First-principles data

compound, symmetry, system, functional, remark, result
interstitial S in the subsurface of Si-terminated IrSi(011), -, "lattice parameters ordered b < a < c, 1.3 atoms nm⁻² S, minimum-energy site 2.15–4.3 Å into the slab", RPBE on rescaled rev-vdW-DF2 geometries, "the same calculation in rev-vdW-DF2 missed its lab check on pure metals; a whole plane shifted sideways, so it may depend on the slab's size", "absorption energy (S taken from gaseous H2S minus H2, negative if exothermic) 2.95 eV; energy relative to S on the surface 3.68 eV"
Al3Ir, P63/mmc, "free-standing 1.94 nm thick (10-10) film, 16 atomic layers, both faces Al-terminated, 300 K, current along [1-210]", PBEsol + non-self-consistent spin-orbit coupling on rescaled r2SCAN geometries, not checked against measurements; partly reconstructed from the ideal cut, ballistic conductance per width 9.15 G₀/nm; ballistic conductance per cross-sectional area 0.365 ×10¹⁵ S/m²; ratio to the bulk's ballistic conductance per area 1.37; ratio to the bulk's conductivity (at the same constant relaxation time) 1.35
the reaction MoI4* → MoI3* + I* on Si-terminated Mo3Si(110) precovered with 7.4 Cl per nm², -, 1.35 nm² cell, harmonic transition-state theory on rev-vdW-DF2, "this method missed its lab check on clean surfaces' barriers; the layer rearranges into a higher form than its reference, and a lower one may exist; may be too fast, as any rise to the separated fragments isn't counted", log10 of the forward rate constant in s⁻¹ (200 °C) 9.1; log10 of the forward rate constant in s⁻¹ (300 °C) 9.7; log10 of the forward rate constant in s⁻¹ (400 °C) 10.1
hafnon (hafnium silicate), -, "B substituting for Si, M_tot = 1 μ_B at q = 0, M_tot = 0 μ_B at q = -1", r²SCAN, "from an extrapolated curve; such barriers missed their lab check, and real ones can be far lower", classical capture barrier from the configuration-coordinate curves (hole capture at charge -1) 0.00 eV; Marcus capture barrier (hole capture at charge -1) 0.01 eV
CH₃OH* dissociating to CH₃* + OH* on Mo(110) carrying 1.7 preadsorbed ethylbenzene per square nanometre, -, "1.75 nm² cell, PhEt: ethylbenzene", harmonic transition-state theory on optB88-vdW//rev-vdW-DF2, the same calculation in rev-vdW-DF2 missed its lab check on clean surfaces' barriers; the search may have missed a lower arrangement of the layer, "log10 of the forward rate constant in s⁻¹ (200 °C) 4.3; log10 of the forward rate constant in s⁻¹ (300 °C) 5.9; log10 of the forward rate constant in s⁻¹ (400 °C) 7.1; log10 of the backward rate constant in s⁻¹ (300 °C, per site at unit coverages) -10.8; log10 of the reaction probability per collision from the gas (300 °C, if the layer doesn't block it) -4.7"
decomposition of NH₃* to NH₂* + H* over Ru(101̄5) in the presence of coadsorbed cyclopentadienyl (Cp) at 1.8 nm⁻², -, surface cell area 1.69 nm², optB88-vdW//rev-vdW-DF2, the same calculation in rev-vdW-DF2 missed its lab check on clean surfaces' barriers; any barrier to entering the layer is left out, energy of the transition state relative to the gas-phase reactant -0.13 eV
the aqueous cleavage of the Si-Si bond of Si(SiH3)F2-SiH3 (a cluster model of silicon) by HF2⁻, -, "6 further explicit waters, etchant at 1 mol/L, associative path", PBE0-D3(BJ)/SMD//B3LYP-D4, "this method missed its lab check; in ωB97M-V/SMD it lies below a neighboring minimum, so is no barrier from that side", "Gibbs energy of the fourth transition state relative to the separated reactants (2 H transfers, 25 °C) 28.2 kJ/mol"
osmium, P6₃/mmc, "freestanding 1.08-nm-thick (0001)-oriented thin film, thickness: 5 atomic layers, top-side adsorbate: ordered F at 7.7 atoms/nm², temperature: 300 K, transport direction: [112̄0]", RPBE on rescaled r2SCAN geometries, not checked against measurements, ballistic conductance per width 15.2 G₀/nm; ballistic conductance per cross-sectional area 1.08 ×10¹⁵ S/m²; ratio to the bulk's ballistic conductance per area 0.925; ratio to the bulk's conductivity (at the same constant relaxation time) 0.669; ratio to the clean film's ballistic conductance (along the same crystal direction) 0.695